Simulation summary

| crystal | theory | remark | Ga_Cu–V_Cu pair migration barrier along [1-10] [eV] | Ga_Cu–V_Cu pair migration barrier along [11-2] [eV] |
|---|---|---|---|---|
| Ga diffusion along the Σ3 (111)[1-10] symmetric tilt grain boundary in fcc Cu | DFT-r2SCAN | this method missed its lab check | 0.81 | 0.81 |